Calculated properties

Within r²SCAN+SOC, Mn on the Ta site (MnTa) in D022 TaAl₃ (11.1% Mn-doped) is found to have a D(E) averaged from about 0.4 eV below to about 0.4 eV above E_F of 0.187 states/eV per atom, a net spin magnetization integrated over the cell of 2.451 μB, a highest spin moment of any atom of 2.957 μB and a largest orbital moment magnitude on any atom of 0.030 μB.
Within r²SCAN, a neutral W vacancy (VW) (next to 3 Ag and 9 Al) in W₂AgCuAl₈ (P312, No. 149) (cell size N_atoms = 36) is found to have a mean radial displacement of the defect's first coordination shell (positive outward) of 0.003 Å and a largest host-atom relaxation distance of 0.284 Å.
Within MACE-MPA-0 (machine-learned potential), Zn substituting for Al in Zr2VAl3 (R-3m) (1 in 12) is found to have a ΔE_sub of 0.35 eV.
Within AM05, the (100) surface of FePtCu (Imm2) (5.4 Å film) (remark: doubtful) is found to have a spin polarization near the Fermi level of -66.23 %.
Within GGA-PBEsol, rock-salt AmP is found to have a magnetic moment of 3.00 μ_B/atom.
TaW₂Mo₃C₃ (Cm, No. 8) was studied in r²SCAN, where its D(E) averaged from about 0.4 eV below to about 0.4 eV above E_F equals 0.436 states/eV per atom.
Within r²SCAN, Ti3V3Pb2O (P1) is found to have a D(E) averaged from about 0.4 eV below to about 0.4 eV above E_F of 0.699 states/eV per atom and an E_mix (ref. Ti₆Pb₂O and V₆Pb₂O, both P3̄m1) of -20.99 meV/atom.
the (112̄0) Zr₂AlN surface (R3̄m, No. 166) (4.8-Å-thick slab) was studied in r²SCAN, where its D(E) averaged from about 0.2 eV below to about 0.2 eV above E_F equals 0.453 states/eV per atom.
P on the C site (PC) (site 2 of 3) in Ti₄W₄C₅ (R3m, No. 160) (1 out of 10) was studied in r²SCAN, where its D(E) averaged from about 0.4 eV below to about 0.4 eV above E_F equals 0.446 states/eV per atom.
A neutral Ni-on-Sb antisite in Sr3Ni4Sb4 (I-42m) (33-atom cell) was studied in r²SCAN, where its D(E) averaged from about 0.4 eV below to about 0.4 eV above E_F equals 0.765 states/eV per atom.
Within optPBE-vdW, Fe substituting for Ni in Sr2NiCuSb2 (P-6m2) (1 in 4) (remark: doubtful: it includes the strain energy of another functional's geometry) is found to have a ΔE_sub of 0.98 eV.
Within HSE12, the (101) NiAuIn₄ surface (P4/mmm, No. 123) (3.7-Å-thick slab) is found to have a D(E) averaged from about 0.2 eV below to about 0.2 eV above E_F of 0.470 states/eV per atom.